DFT results

Pb3Sn2Se4Te (space group R3m, #160), sheared by +2.25% between the [0001] and [1-100] axes by r²SCAN (remark: doubtful: the cells may differ in a second way, such as a distortion that only some of them made, so their differences needn't come from the stated change) => strain energy 0.268 meV/atom, shear stress τ 0.645 GPa
copper zinc silicon sulfide (Cu2ZnSiS4) (space group Pmn2_1, #31), +1.5% (001) biaxial strain by PET-MAD-S 1.6 (machine-learned potential) => strain energy 3.966 meV/atom, average of the two in-plane principal stresses (tension taken as positive) 2.323 GPa
MgCd2S3 (space group P-3m1, #164), -1.5% (0001) biaxial strain by LDA => strain energy 4.012 meV/atom, average of the two in-plane principal stresses (tension taken as positive) -2.346 GPa
CaSc2ZrO6 (space group R3, #146), sheared by +3.6% between the [11-20] and [0001] axes by MACE-MPA-0 (machine-learned potential) => strain energy 3.395 meV/atom, shear stress τ 2.338 GPa